First-principles data

When Ru2Cu2Zn3Cd (Fmmm) is calculated with GGA-PBEsol (remark: without LO-TO splitting), the maximum zone-center phonon frequency (no LO-TO splitting) is 289 1/cm. We ran r2SCAN+rVV10 on Ti2S2SeTe (P3m1, #156) (remark: without LO-TO splitting) and found that its maximum zone-center phonon frequency (no LO-TO splitting) is 369 1/cm. We ran HSE06 hybrid DFT on PbSi3CGe3 (Pmm2, #25) (ε_biax = +3.6% in the (100) plane) (remark: without LO-TO splitting) and found that its maximum zone-center phonon frequency (no LO-TO splitting) is 694 1/cm. When TiMnRhGe (F-43m, #216) (in the TiMnRhSn lattice) is calculated with PET-OMat-S (machine-learned potential) (remark: without LO-TO splitting), the maximum zone-center phonon frequency (no LO-TO splitting) is 199 1/cm.